Q: What does r2SCAN meta-GGA give for a Zn atom (bonded to 4 O; 3.54 Å from the defect) at an O vacancy (charge +2; the missing O was bonded to 1 In, 1 Ga and 2 Zn; nearest metals Zn at 2.1 Å, Zn at 2.1 Å, In at 2.4 Å, Ga at 2.6 Å and In at 3.0 Å) in amorphous In-Ga-Zn-O (In:Ga:Zn = 2:1:3) (remark: not checked against measurements; a learned potential made the glass; without the cell's charged background, about 0.2 eV higher per unit of positive charge; with the core hole its sign may differ)?
A: The initial-state Zn 1s core-level shift (CLS) from the mean Zn binding energy in the defect-free film is 0.07 eV and the initial-state contribution to the Zn 1s binding energy shift, referenced to the same atom with no defect present is 0.10 eV.

Task: estimate the ωB97M-V//ωB97X-D3(BJ) result for the gas-phase dissociative ionization e⁻ + IrCp(CO)(PF3) → IrCp(CO) + PF3⁺ + 2 e⁻ (remark: not checked against measurements; a ground state's spin is unsure).
Answer: thermochemical onset at 0 K 14.31 eV

Q: What does rev-vdW-DF2 give for an ordered monolayer of the carboxylic acid C7H6O2 (R-COOH → RCOO* + H*, R = phenyl, H* on a surface anion) on bare (0001)-oriented α-Al₂O₃ substrate (2.56 molecules per nm², 1 per cell) (remark: this kind of calculation missed its lab check; such tilts were far too large)?
A: The chain tilt angle from the surface normal is 82 degrees.

Q: What does ωB97M-V/C-PCM//B3LYP-D4 give for the aqueous cleavage of the Si-O bond of Si(OH)2-O in the ring Si(OH)2O(Si(OH)2O)2 (a cluster model of strained SiO2) by HF (3 further explicit waters, etchant at 1 mol/L, associative path) (remark: this method missed its lab check)?
A: The Gibbs free energy of activation ΔG‡ at 25 °C for the greatest climb from the reactants or any previously reached minimum is 55.6 kJ mol⁻¹ and the common logarithm of the transition-state theory (TST) rate per bond per second in 1 molar etchant at 25 °C is 3.1.

Q: What does rev-vdW-DF2 give for the dissociation of adsorbed CHCHCHCHCCC into adsorbed CCHCHCHCCC and H on Mo(110) (remark: this method missed its lab check)?
A: The ETS − EIS, with the adsorbed reactant as initial state is 0.42 eV.

Q: What does r²SCAN+rVV10 give for Ti_2 on clean Ta-terminated θ-TaN(0001) (lowest form found, unreacted with the surface) (remark: this method missed its lab check; the program warned about an electronic state; the slab's magnetism may be an artefact)?
A: The binding energy per atom relative to isolated adatoms (positive = bound) is -0.27 eV, the E_(N−1) + E1 − EN (adsorbed clusters and isolated adatom) is -0.55 eV, the formation energy per atom with respect to bulk metal is -0.08 eV and the per-atom atomization energy of the supported cluster, to free atoms and the bare surface is 4.96 eV.

Q: What does DD-r²SCAN give for antisite N on the Ga sublattice in GaN (gallium(III) nitride) (in its lowest form at each charge) (remark: not checked against measurements)?
A: The lowest diagonal component of the elastic dipole tensor in its principal axes, for charge state +1 and a Fermi level at the valence band edge (positive if it swells the crystal) is -15.2 eV, the intermediate principal component of the defect elastic dipole in charge state +1, Fermi energy at the valence-band maximum, positive for a defect that expands the host is -15.2 eV and the highest principal component of the elastic dipole tensor, P_max (charge state +1, Fermi level at the valence band maximum, positive for expansion of the host) is 0.2 eV.

Q: What does ωB97M-V//ωB97X-D3(BJ) give for the gas-phase dissociation Hf(SiMe3)Cl3⁻ → Hf(SiMe3)Cl2⁻ + Cl (remark: not checked against measurements; a ground state's spin is unsure)?
A: The energy of dissociation at 0 K is 5.54 eV.

Q: What does r²SCAN+rVV10 give for a (210) slab in vacuum with 16 cation layers cleaved from bulk rock-salt MgO (space group Fm-3m) (2×1 cell, with 4 H2O taken up on each face per 39 Å² cell) (remark: not checked against measurements)?
A: The cation layer 7 effective coordination number (layers numbered from the surface, mean of top and bottom) is 6.0 and the cation layer 8 effective coordination number (layers numbered from the surface, mean of top and bottom) is 6.0.

Task: estimate the transition-state theory on ωB97M-V//r²SCAN+rVV10 result for the reaction O-H* + Si(OMe)4 → O-Si(OMe)3* + MeOH (first ligand exchange) on a-SiO₂ with 4.1 OH/nm² (1.45 nm² cell) (remark: r2SCAN+rVV10 missed its lab check on barriers; a higher saddle may lie on the way; one patch of a glass that a learned potential made).
Answer: log10(k/s⁻¹) from the adsorbed state at 100 °C -5.4, log10(k/s⁻¹) from the adsorbed state at 200 °C -1.7, log10(k/s⁻¹) from the adsorbed state at 300 °C 0.7 and log10(k/s⁻¹) from the adsorbed state at 400 °C 2.4

Q: What does ωB97X-D3(BJ) give for gaseous RuH(Si(OSiH3)3)(chd)(CO)2 (chd: 1,3-cyclohexadiene)?
A: The magnitude of the dipole moment is 2.81 D.

Task: estimate the optB88-vdW//rev-vdW-DF2 result for the reaction SiCl2I* → SiCl2* + I* on Si-terminated Mo3Si(110) (remark: the same calculation in rev-vdW-DF2 missed its lab check).
Answer: ETS − EIS, with the adsorbed reactant as initial state 0.10 eV

Task: estimate the r²SCAN on r²SCAN+rVV10 geometries result for a surface Ru atom (bonded to 6 Al and 4 Ru, and to Si of the adsorbate; 0.1 Å above the adsorbate-free surface's top heavy atom; one of 2 alike) beside intact adsorbed SiF2 on bare RuAl(110) (coverage 1.00 per nm²).
Answer: ground-state q_Bader(Ru) -1.89 e and final-state Bader charge of Ru, including the core-hole charge -1.74 e

Task: estimate the binary-encounter-Bethe (BEB) theory on Hartree-Fock orbitals with an ωB97M-V threshold result for gaseous MoCl(CO)4 (name: tetracarbonylchloromolybdenum) (remark: not checked against measurements; Hartree-Fock's electronic state may differ from DFT's).
Answer: Maxwell-averaged electron ionisation rate coefficient ⟨σv⟩ at Te = 2 eV 4.5e-16 m³/s, Maxwell-averaged electron ionisation rate coefficient ⟨σv⟩ at Te = 3 eV 3.3e-15 m³/s, Maxwell-averaged electron ionisation rate coefficient ⟨σv⟩ at Te = 5 eV 2e-14 m³/s and Maxwell-averaged electron ionisation rate coefficient ⟨σv⟩ at Te = 10 eV 1.1e-13 m³/s

Task: estimate the LAK on r²SCAN geometries result for a Zn atom (bonded to 6 O at 2.03 to 2.44 Å) in amorphous In-Ga-Zn-O (In:Ga:Zn = 1:1:4) (defect-free, quenched sample 3) (remark: such values missed their lab check; a learned potential made the glass).
Answer: ⁶⁷Zn C_Q 14.9 MHz

Q: What does GGA-PBEsol give for the Σ17 (410)[001] symmetric tilt grain boundary in fluorite CoSi2 (remark: not checked against measurements; may include another fault beside the boundary; a lower structure may exist)?
A: The separation work is 3.59 J m⁻².